DFT results

formula & symmetry & case & theory & remark & result \\
\hline
S$_2$I$_2$O$_{11}$ & #14 & Li interstitial (Li$_\text{i}$) & r²SCAN+rVV10 with HSE06 band edges & further charges may be stable & zero phonon line (hole capture at charge 0) 3.42 eV; relaxation energy (hole capture at charge 0) 1.59 eV; mean phonon energy (hole capture at charge 0) 46 meV; lower bound on the Huang Rhys factor (hole capture at charge 0) 34.3; classical barrier to nonradiative capture (hole capture at charge 0) 0.53 eV; emission peak if radiative (hole capture at charge 0) 1.83 eV \\
CaCoSi$_2$O$_6$ pyroxene & - & (010) slab, top layer half a layer of O, then Ca, from the bulk band edges & r²SCAN+U & - & ionization potential 6.43 eV \\
NpAl2 & Fd-3m & (100) surface, ending in half a plane of Al over Np & r²SCAN & - & outer atoms move out from slab middle (Al) -0.12 Å \\
SrPdPtBi$_2$ & #11 & (010) slab, top layer SrPdPtBi$_2$, then SrPdPtBi$_2$ & r²SCAN+rVV10 & - & surface energy 0.81 J/m² \\
corundum (Al$_2$O$_3$) & - & Zn–Zr complex (Zn$_\text{Al}$–Zr$_\text{Al}$) & HSE & Zn_Al–Zr_Al(-3) has rearranged away from the named sites; some electrons of Zn_Al–Zr_Al(-3) may be the host's own & transition level above valence band (-1/-3) 7.89 eV; transition level below conduction band (-1/-3) 0.22 eV \\
PtAu & #164 & neutral Au vacancy (V$_\text{Au}$), Au-rich & r²SCAN & - & formation energy 0.47 eV \\
cubic LuCu$_5$ & - & (110) slab, top layer half a layer of Cu, then LuCu$_3$ & r²SCAN & - & surface energy 1.73 J/m² \\
TmNiB$_4$ & #55 & (211) slab, top layer TmNiB$_4$, then TmNiB$_4$ & r²SCAN & - & work function 4.08 eV \\